Computed values

| Compound | Symmetry | System | Method | Remark | Surface energy [J/m²] |
|---|---|---|---|---|---|
| SrMgSn | Pnma, orthorhombic | (010) slab, 9.7 Å thick layer | mBEEF | - | 0.8 |
| CsHgFCl2 | P21/m, monoclinic | (010) slab, 4.5 Å thick layer | DFT-LDA | doubtful: it includes the strain energy of another functional's geometry | 0.2 |